DFT results

Compound & System & Method & Remark & Result \\
\hline
bare W(110) & (cyclopentadienyl)tris(dimethylamido)hafnium adsorbed on a full inhibitor layer of thiophene (bound by thiophene → C4H4S*; 2.7 per nm²), less one molecule per cell,, 1.48 nm² cell & transition-state theory on r2SCAN+rVV10 & not checked against measurements; with estimated vibrations & Arrhenius activation energy of molecular desorption (250 °C) 0.98 eV; log10 of the prefactor of molecular desorption in s⁻¹ (250 °C) 19.1; log10 of the rate constant of molecular desorption in s⁻¹ (150 °C) 7.4; log10 of the rate constant of molecular desorption in s⁻¹ (250 °C) 9.7; log10 of the rate constant of molecular desorption in s⁻¹ (350 °C) 11.2 \\
TiN(100) (clean surface) & bis(cyclopentadienyl)ruthenium adsorbed on a full inhibitor layer of acetic acid (bound by AcOH → C2H3O2* + ½ H2; 5.6 per nm²), slab cell with a surface area of 1.78 nm² & transition-state theory on optB88-vdW//r2SCAN+rVV10 & not checked against measurements; with estimated vibrations & Arrhenius activation energy of molecular desorption (250 °C) 0.51 eV; log10 of the rate constant of molecular desorption in s⁻¹ (150 °C) 10.2; log10 of the rate constant of molecular desorption in s⁻¹ (250 °C) 11.4; log10 of the rate constant of molecular desorption in s⁻¹ (350 °C) 12.1 \\
bare Ru(0001) & tricarbonyl(2,3-dimethylbutadiene)ruthenium adsorbed on a full inhibitor layer of pyridine (bound by pyridine → pyridine*; 2.5 per nm²), less one molecule per cell,, 1.57 nm² cell & transition-state theory on rev-vdW-DF2//r2SCAN+rVV10 & not checked against measurements; with estimated vibrations & Arrhenius activation energy of molecular desorption (250 °C) 3.19 eV; log10 of the rate constant of molecular desorption in s⁻¹ (150 °C) -18.2; log10 of the rate constant of molecular desorption in s⁻¹ (250 °C) -10.9; log10 of the rate constant of molecular desorption in s⁻¹ (350 °C) -6.0 \\
OH-terminated amorphous HfO₂ (6.7 OH nm⁻²) & bis(ethylcyclopentadienyl)ruthenium adsorbed on a full inhibitor layer of (dimethylamino)trimethylsilane (bound by SiMe3(NMe2) + H* → SiC3H9* + C2H7N; 2.5 per nm²), slab cell with a surface area of 1.19 nm² & transition-state theory on ωB97M-V//r2SCAN+rVV10 & not checked against measurements; one patch of a glass that a learned potential made; with estimated vibrations & Arrhenius activation energy of molecular desorption (250 °C) 0.93 eV; log10 of the rate constant of molecular desorption in s⁻¹ (150 °C) 7.2; log10 of the rate constant of molecular desorption in s⁻¹ (250 °C) 9.3; log10 of the rate constant of molecular desorption in s⁻¹ (350 °C) 10.7 \\
methylated amorphous SiO₂ with 2.8 × 10¹⁴ Si-CH₃/cm² and 1.4 × 10¹⁴ OH/cm² (SiOCH model) & MoOCl4 adsorbed, slab cell with a surface area of 1.45 nm² & transition-state theory on optB88-vdW//r2SCAN+rVV10 & not checked against measurements; one patch of a glass that a learned potential made; the slab may have a lower form & Arrhenius activation energy of molecular desorption (250 °C) 0.75 eV; log10 of the rate constant of molecular desorption in s⁻¹ (150 °C) 8.4; log10 of the rate constant of molecular desorption in s⁻¹ (250 °C) 10.2; log10 of the rate constant of molecular desorption in s⁻¹ (350 °C) 11.3; log10 of the rate constant of molecular desorption in s⁻¹ (450 °C) 12.1 \\
OH-terminated amorphous Al₂O₃ (7.2 OH nm⁻²) & MoCl5 adsorbed on a full inhibitor layer of butyl(dimethylamino)dimethylsilane (bound by SiMe2(nBu)(NMe2) + H* → SiC6H15* + C2H7N; 2.7 per nm²), less one molecule per cell,, slab cell with a surface area of 1.11 nm² & transition-state theory on HSE06-D3(BJ)//r2SCAN+rVV10 & not checked against measurements; one patch of a glass that a learned potential made; the reference layer relaxed to a lower form; the slab has a lower form; with estimated vibrations & Arrhenius activation energy of molecular desorption (400 °C) 1.31 eV; log10 of the rate constant of molecular desorption in s⁻¹ (250 °C) 5.9; log10 of the rate constant of molecular desorption in s⁻¹ (400 °C) 8.7; log10 of the rate constant of molecular desorption in s⁻¹ (550 °C) 10.5 \\
amorphous Si₃N₄ with 4.3 NH₂ and 4.3 NH per 100 Å² of surface & Co(CO)3(NO) adsorbed, slab cell with a surface area of 1.16 nm² & transition-state theory on optB88-vdW//r2SCAN+rVV10 & not checked against measurements; one patch of a glass that a learned potential made; the reference surface relaxed to a lower form; the slab has a lower form & Arrhenius activation energy of molecular desorption (250 °C) 0.50 eV; log10 of the rate constant of molecular desorption in s⁻¹ (150 °C) 10.9; log10 of the rate constant of molecular desorption in s⁻¹ (250 °C) 12.0; log10 of the rate constant of molecular desorption in s⁻¹ (350 °C) 12.8 \\